Computed values

| Compound | System | Theory | Remark | a_iso(¹⁹F) [MHz] | ¹⁹F dipolar hyperfine coupling T (A∥ = A_iso + 2T) [MHz] |
|---|---|---|---|---|---|
| 4H-silicon carbide | defect pair of a vanadium dopant on a silicon site and a fluorine dopant on a carbon site, 4H polytype, charge +1, spin 3/2, on the hexagonal site of C and the quasi-cubic site of Si, about C1 symmetry, nucleus: F with 2 Si at 1.91 Å and 1 V at 2.05 Å, part of the defect, 2.05 Å from the atom with the most spin | PBEsol on HSE06 geometries | this charge is never the stable one; a state with opposed spins is lower; the ground state is unsure; in a test radical the isotropic part was over 25% off the all-electron value | 314 | 25.5 |